r2SCAN+U gives Y2NiMnO6 (P21/c) a DOS effective mass m_d* of the conduction band of 2.7 m0, an effective density of states in the conduction band at 300 K of 1.1e+20 cm^-3, an energy offset of the next same-spin conduction band of 0.00 eV, a separation between the spin-up and spin-down conduction band minima of 0.82 eV, an effective mass (holes) of 2.1 m0 and a m*_DOS,h of 1.8 m0.
r2SCAN meta-GGA gives SrLaIn (No. 194) a G of 24.3 GPa, a tensile modulus of 59.3 GPa, a Poisson ratio of 0.22, a crystal density of 5.44 g/cm^3, a bulk modulus of 34.5 GPa and a universal anisotropy factor A_U of 0.14.